| crystal | space group | case | functional | remark | result |
|---|---|---|---|---|---|
| a-GaZnO (Ga:Zn = 1:2) | - | Zn atom (bonded to 4 O; to 5 O without the defect; 2.70 Å from the defect) at interstitial H (charge -1; as H on metal; nearest metals Zn at 1.7 Å, Zn at 1.8 Å, Zn at 2.7 Å, Zn at 3.0 Å and Zn at 3.3 Å) | DFT-r2SCAN | not checked against measurements; a learned potential made the glass; usually not the lowest form at this charge; includes a lasting rearrangement of the glass; without the cell's charged background, about 0.2 eV higher per unit of positive charge; with the core hole its sign may differ | initial-state Zn 1s binding-energy shift (relative to its element's mean in the defect-free film) 0.35 eV; initial-state Zn 1s binding-energy shift (relative to the same atom without the defect) 0.31 eV |
| Ni monomer on W(211) | - | - | r²SCAN+rVV10 | this method missed its lab check on barriers; the program warned about an electronic state; the slab's magnetism may be an artefact | hopping diffusion barrier in the easiest direction 0.522 eV; hopping diffusion barrier in the second easiest direction 1.256 eV |
| Ga_Ti at the 90° head-to-tail (101) DW in tetragonal PbTiO$_3$ | - | charge -1, defect at (0.5, 0.5, 0.5) of the non-polar parent's cell, one defect per 89 Å² of wall | PBEsol on r²SCAN+rVV10 geometries | not checked against measurements; the periodic cell distorts the wall's potential step; uncorrected for its images' field, which can attract the wall; a lower bound | highest overall climb for the wall to pass the defect (easier direction) 0.122 eV; highest overall climb for the wall to pass the defect (harder direction) 0.123 eV |
| OH-terminated amorphous HfO$_2$ (6.7 OH nm⁻²) | - | Cl atom (bonded to Si; accepting 2 H bonds from O) of intact adsorbed SiH3Cl, coverage 0.84 per nm² | r²SCAN ΔSCF on r²SCAN+rVV10 geometries | not checked against measurements; one small patch, and a learned potential made the glass; at best metastable, as a reacted form is lower | core-level Cl 2p3/2 binding-energy shift (relative to Cl bonded to Si in gaseous SiH3Cl) -3.51 eV; initial-state part of the Cl 2p3/2 shift (relative to Cl bonded to Si in gaseous SiH3Cl) -1.83 eV; final-state (screening) part of the Cl 2p3/2 shift (relative to Cl bonded to Si in gaseous SiH3Cl) -1.68 eV |
| diffusion of the pair of substitutional Zn and a vacancy on Si sites along the (011) twin boundary in C54 TiSi2 | - | with a the shortest axis and c the longest | DFT-r2SCAN | not checked against measurements | migration barrier (along [100]) 0.94 eV; migration barrier (along [01-1]) 1.02 eV; migration barrier in the easiest direction minus the bulk's 0.08 eV; migration barrier in the easiest direction minus the bulk's, plus the segregation energy -0.39 eV |
| rhombohedral BaTiO$_3$ | R3m, rhombohedral | Zr$_\text{Ba}$ center | DFT-HSE06 | not converged with the cell's size | zero phonon line (hole capture at charge +1) 3.50 eV; relaxation energy (hole capture at charge +1) 0.88 eV; mean phonon energy (hole capture at charge +1) 85 meV; lower bound on the Huang Rhys factor (hole capture at charge +1) 10.3; classical barrier to nonradiative capture (hole capture at charge +1) 1.96 eV; emission peak if radiative (hole capture at charge +1) 2.62 eV |
| amorphous Al$_2$O$_3$ film on amorphous InGa$_3$Zn$_2$O$_8$ | - | O vacancy with added 2 H (charge +2; 0.1 Å into the amorphous Al2O3 from the interface; nearest its centre are H at 0.6 Å, H at 1.4 Å and Al at 1.8 Å) in a stack | PBEsol on HSE06 geometries | atoms' shifts narrowly missed their lab check; one small model of the interface; includes a wider rearrangement of the stack | initial-state O 1s binding-energy shift caused by the defect (one atom 2.6 Å from the defect's centre, the lower in value of 2 sorts there) 0.77 eV; initial-state O 1s binding-energy shift caused by the defect (one atom 2.6 Å from the defect's centre, the higher in value of 2 sorts there) 0.97 eV; initial-state O 1s binding-energy shift caused by the defect (one atom 2.8 Å from the defect's centre) 0.66 eV; initial-state O 1s binding-energy shift caused by the defect (one atom 2.9 Å from the defect's centre) -0.05 eV; initial-state Al 2p binding-energy shift caused by the defect (one atom 3.1 Å from the defect's centre) 0.68 eV; initial-state O 1s binding-energy shift caused by the defect (one atom 3.2 Å from the defect's centre) 0.85 eV |
| bare hexagonal La2O3(0001) | - | O atom (bonded to H and C, and to La of the surface; donating an H bond to O) of intact adsorbed hexafluoroacetylacetone (enol), coverage 0.83 per nm² | r²SCAN ΔSCF on r²SCAN+rVV10 geometries | its lab check passed, but had no case like this; the substrate's O line converged slowly | initial-state part of the O 1s shift (relative to the substrate's own line) 2.42 eV |
| β-Si$_3$N$_4$ | P6$_3$/m, hexagonal | Mg$_\text{Si}$-P$_\text{Si}$ pair, charge +1, spin 1, about C1 symmetry, nucleus: Si with 4 N at 1.71 to 1.74 Å, 4.57 Å from the atom with the most spin | PBEsol on HSE06 geometries | the isotropic part lacks core polarization | isotropic ²⁹Si hyperfine coupling a 6.13 MHz; axial ²⁹Si hyperfine coupling b (A∥ = a + 2b) 0.07 MHz |
| diamond cubic Si | Fd-3m | In on Si's site next to interstitial O, net spin 0 μB at charge +1 and 1 μB at charge 0 | DD-r²SCAN | such barriers missed their lab check, and real ones can be far lower | classical capture barrier from the configuration-coordinate curves (hole capture at charge 0) 0.03 eV; Marcus capture barrier (hole capture at charge 0) 0.03 eV |
| GaAl7N8 | Cm | Li on Al's site, an ordered alloy, on the 2a site with 4 N neighbours at a mean 1.90 Å | r²SCAN with HSE06 band edges | a lower state may be missing; a further charge may be stable | lowest stable charge -2 e |
| intermediate of the gas-phase ligand exchange NbH3Cp2 + AlCl3 → NbH3CpCl + AlCpCl2 | - | singlet, with both the old and the new bonds | ωB97M-V//ωB97X-D3(BJ) | not checked against measurements | enthalpy at 298 K relative to the separated reactants 30.7 kJ/mol |
| wurtzite AlN | P63mc | Sc on Al's site next to interstitial N, charge +1, spin 1, about Cs symmetry, nucleus: Al with 4 N at 1.84 to 1.91 Å, 2.6 Å from the atom with the most spin, mean of 2 alike | DFT-HSE06 | the isotropic part lacks core polarization | isotropic ²⁷Al hyperfine coupling a 26.8 MHz; axial ²⁷Al hyperfine coupling b (A∥ = a + 2b) 4.57 MHz |
| reaction Cr(CO)$_4$(NH$_3$)⁺(g) → Cr(CO)$_4$(g) + NH$_3$⁺(g) | - | - | ωB97M-V//ωB97X-D3(BJ) | not checked against measurements; far from the other functionals; the double hybrid and the other functionals disagree; a ground state's spin is unsure | dissociation energy at 0 K 4.99 eV |
| otherwise hydrogen-covered GaN(000$\bar{1}$) surface | - | reaction C2H5* + H* → C2H6(g) (recombinative desorption) at two neighbouring top atoms (N-C2H5 and N-H), H on three top atoms in four, 1.05 nm² cell | transition-state theory on r²SCAN+rVV10 | this method missed its lab check on barriers; a spin crossing wasn't calculated; its electronic state is in doubt | log10 of the rate constant of crossing the barrier in s⁻¹ (700 °C) -3.0; log10 of the rate constant of crossing the barrier in s⁻¹ (900 °C) 0.2; log10 of the rate constant of crossing the barrier in s⁻¹ (1100 °C) 2.5 |
| tetragonal titanium tantalum nitride (TiTaN$_2$) | I4$_1$/amd, tetragonal | Ga$_\text{Ti}$ center, an ordered alloy | PBEsol on r²SCAN geometries | not checked against measurements | solution energy (against bulk Ga and bulk Ti) 4.22 eV |
| a regular Ge-Ge bond near the interface of GeO2 on Ge(001) | - | 1.1 Å into the Ge from interface 1, total charge 0, reaction: Ge-Ge + HCl → Ge-Cl + H-Ge | r²SCAN+rVV10 + transition-state theory with a kT/h prefactor | one path at one site in one model; may include a change elsewhere in the stack; an end point may not be fully relaxed; not checked against measurements | log10 of the zero-point-corrected forward rate per second (at 125 °C) -8.9; log10 of the zero-point-corrected forward rate per second (at 400 °C) 0.2 |
| a-GaZnO (Ga:Zn = 5:1) | - | Zn atom (neighbours O at 1.93, 2.00, 2.03 and 2.07 Å; nearest metal Ga at 2.83 Å), defect-free, quenched sample 4 | HSE06 ΔSCF on r²SCAN geometries | not checked against measurements; a learned potential made the glass | core-level Zn 2p binding-energy shift (relative to its element's mean in the defect-free film) 0.13 eV |
| hydroxylated β-Ga2O3(010), with 5.8 terminal OH and 5.8 bridging OH per nm² | - | surface O atom (bonded to H and Ga, and to Ti of the adsorbate; 0.4 Å below the adsorbate-free surface's top heavy atom; one of 2 alike) beside the adsorbed product of the step O-H* + Ti(OiPr)4 → O-Ti(OiPr)3* + iPrOH, coverage 0.73 per nm² | PBEsol ΔSCF on r²SCAN+rVV10 geometries | its lab check passed, but had no case like this; the product may have lower forms | core-level O 1s binding energy (from the vacuum level of the adsorbate-free surface, calibrated to one measured line) 537.04 eV; core-level O 1s binding-energy shift (relative to the substrate's own line) 1.27 eV |
| a-InZnO (In:Zn = 2:1) | - | O atom (of a hydroxyl; neighbours Zn at 1.96 Å (which has 4 O), Zn at 2.06 Å (4 O), In at 2.24 Å (5 O); H at 0.979 Å; 0.98 Å from the defect) at interstitial H (charge -1; as a hydroxyl; nearest metals Zn at 2.2 Å, In at 2.3 Å, In at 2.4 Å, In at 2.6 Å and Zn at 2.7 Å) | DFT-r2SCAN | such values missed their lab check; a learned potential made the glass; it may ionize in a larger cell; metals trap two of the electrons, and in HSE06 such forms are almost never as stable as charge +1; includes a lasting rearrangement of the glass; the sign means little, as η is near 1 | quadrupole coupling C_Q of ¹⁷O 5.88 MHz; field-gradient asymmetry η 0.85 |
| gas-phase dissociative electron attachment e⁻ + CrCpF → CrCp + F⁻ | - | - | r²SCAN-D4//ωB97X-D3(BJ) | not checked against measurements | thermochemical threshold energy at 0 K 2.44 eV |
| CsCl-type RuAl(110) / NaCl-type TaN(111) (7 atomic planes, N-terminated) / CsCl-type RuAl(110) junction | - | listed from the bottom up, matched at 8:12:8 surface cells, strained by up to 3%, each crystal's close-packed rows turned from the last one's by 7° then 7° | DFT-r2SCAN | an idealized interface; a layer is distorted or partly rebuilt | interlayer spacing (between the TaN and the upper RuAl) 2.80 Å; shortest N-Al distance (between the TaN and the upper RuAl) 3.12 Å; shortest N-Ru distance (between the TaN and the upper RuAl) 2.35 Å |
| InGaZnO$_4$ quenched into the amorphous state at 3 K ps⁻¹ | - | H that isn't a hydroxyl's at an O vacancy holding one H (charge 0; with one electron trapped on metals) | HSE06 on r²SCAN geometries | not checked against measurements; a learned potential made the glass; such forms are almost never the stable ones; most sites may ionize in a larger cell; some sites aren't minima in HSE06; some sites have a separate and much higher structure than the next lower charge's | isotropic ¹H hyperfine coupling (mean over 13 sites) 72 MHz; isotropic ¹H hyperfine coupling (lowest of 13 sites) 5.0 MHz; isotropic ¹H hyperfine coupling (highest of 13 sites) 184 MHz; scatter (1σ) of the isotropic ¹H hyperfine coupling (over 13 sites) 59 MHz; isotropic ¹H hyperfine coupling (mean over the 3 sites where it's bonded to 1 In and 1 Ga) 52 MHz; isotropic ¹H hyperfine coupling (mean over the 3 sites where it's bonded to 1 In and 1 Zn) 95 MHz |
| Si on C's site near the interface of nitrided SiO2 on the polar faces of 4H-SiC | - | 3.8 Å into the 4H-SiC from interface 1, the Si face, (0001), of 4H-SiC against nitrided SiO2, at a site bonded to 4 Si | TASK | one site in one model; one charge is only metastable; the same calculation in HSE06 missed its lab check | transition level above valence band of 4H-SiC (+2/+1) -0.47 eV |
| NaCl-type ZnO with Ga on 4.17% of cation sites, compensated by 2.08% cation-site vacancies | - | stress-free, one quasi-random Zn45Ga2O48 cell | DFT-PBEsol | the same calculation in r2SCAN+rVV10 missed its lab check | energy relative to the wurtzite phase 194.4 meV per formula unit |
| hexagonal tantalum boride (TaB$_2$) | P6/mmm, hexagonal | Zn$_\text{i}$ diffusion | DFT-r2SCAN | not checked against measurements; the ideal crystal is unstable in this method | migration barrier (in all three dimensions) 4.02 eV; solution energy at the highest saddle (against bulk Zn) 11.44 eV; energy of the true interstitial above the lowest form, where it takes a host atom's site 3.71 eV; migration barrier as a true interstitial, never resting on a host atom's site 0.31 eV |
| gaseous SbF | - | name: antimony monofluoride | G0W0@ωB97X-D3(BJ)//ωB97X-D3(BJ) | not checked against measurements | binding energy of occupied level 1 (counted from the highest, with levels of like energy grouped) 8.9 eV; binding energy of occupied level 2 (counted from the highest, with levels of like energy grouped) 13.2 eV; binding energy of occupied level 3 (counted from the highest, with levels of like energy grouped) 14.2 eV; binding energy of occupied level 4 (counted from the highest, with levels of like energy grouped) 14.2 eV; binding energy of occupied level 5 (counted from the highest, with levels of like energy grouped) 14.7 eV; binding energy of occupied level 6 (counted from the highest, with levels of like energy grouped) 17.3 eV |
| Pt on Cu's site in amorphous Cu50Zr50 | - | mean over sites | PBEsol on r²SCAN geometries | not checked against measurements; a learned potential made the glass; some hops end in hardly any well; sites were chosen for an easy hop of the host's atom | barrier to hop into a neighbouring Cu vacancy 1.03 eV |
| self-trapped holes (a peroxide at charge +2) in amorphous In-Ga oxide (In:Ga = 1:5) | - | on atoms within a few Å of an O site at the top of the valence band, originally bonded to Ga at 1.85 Å, Ga at 1.90 Å, In at 2.23 Å, Fermi level at the conduction band minimum, against the perfect film | HSE06 (relaxed in HSE06) | a learned potential made the glass; not checked against measurements, and a related check on crystals missed; one site in one model | formation energy (charge +2) 4.59 eV; formation energy (charge +1) 2.59 eV |
| a-InGaZnO (In:Ga:Zn = 1:1:2) | - | O atom (bonded to 1 In and 2 Zn; 1.67 Å from the defect) at interstitial H (charge -1; as a hydroxyl; nearest metals Zn at 2.4 Å, Zn at 2.5 Å, Zn at 2.6 Å, Zn at 2.7 Å and In at 2.8 Å) | DFT-r2SCAN | not checked against measurements; a learned potential made the glass; it may ionize in a larger cell; metals trap two of the electrons, and in HSE06 such forms are almost never as stable as charge +1; without the cell's charged background, about 0.2 eV higher per unit of positive charge; with the core hole its sign may differ | initial-state O 1s binding-energy shift (relative to its element's mean in the defect-free film) -0.56 eV; initial-state O 1s binding-energy shift (relative to the same atom without the defect) 0.19 eV |
| clean InP(110) | - | C atom (bonded to 3 H and Si; one of 2 alike) of intact adsorbed SiMe2(NMe2)2, coverage 0.68 per nm² | r²SCAN+rVV10 | - | bond length C-H 1.09 Å; bond length C-Si 1.86 Å; height above the adsorbate-free surface's top heavy atom 3.4 Å |
| cubic BN | - | Cr$_\text{B}$ center, charge 0, spin 3/2, about C2v symmetry, nucleus: N with 4 B at 1.53 to 1.57 Å, 3.99 Å from the atom with the most spin, mean of 2 alike | DFT-HSE06 | - | net p spin on the atom (in its PAW sphere) 0.006 electrons |